| compound | symmetry | system | theory | net magnetic moment μ [μB/atom] |
|---|---|---|---|---|
| alpha-VSr$_2$O$_4$ (001) | - | d$_{slab}$ = 6.4 Å | GGA-PBEsol | 0.11 |
| CoAuSe4 | P21/c | (010) surface, 12.0 Å film | RPBE | 0.12 |
| Ni3Fe | Pmmn | (100) surface, 6.0 Å film | GGA-PBEsol | 1.19 |
| Ni$_2$Pt (100) | Immm | d$_{slab}$ = 5.3 Å | GGA-PBEsol | 0.66 |